We ran LAK on r2SCAN geometries on an O atom (bonded to 2 Ga and 1 Zn; 2.59 Å from the defect) at interstitial H (charge -1; as H on metal; nearest metals In at 1.9 Å, In at 2.2 Å, Ga at 2.6 Å, Ga at 2.6 Å and Zn at 2.8 Å) in a-InGaZnO4 (remark: such values missed their lab check; a learned potential made the glass; usually not the lowest form at this charge) and found that its oxygen-17 quadrupolar coupling C_Q is 4.85 MHz.